HSE06 hybrid DFT gives an O vacancy with 2 N in place of 2 O beside it near the interface of amorphous HfO2 on amorphous InGaZn4O7 (0.6 Å into the amorphous InGaZn4O7 from interface 1) (remark: one site in one model; a metastable level; the glass itself may hold the carrier; includes a wider rearrangement of the stack; this method missed its lab check) a thermodynamic charge-state transition energy (+1/0) measured from the valence band top of amorphous InGaZn4O7 of 1.55 eV. HSE06 hybrid DFT gives defect complex of Ge_Zn and H near the interface of amorphous Al2O3 on amorphous InGaZn4O7 (2.3 Å into the amorphous InGaZn4O7 from interface 1) (remark: one site in one model; the glass itself may hold the carrier; includes a wider rearrangement of the stack; its depth differs with its charge; this method missed its lab check) a thermodynamic charge-state transition energy (+3/+1) measured from the valence band top of amorphous InGaZn4O7 of 2.20 eV.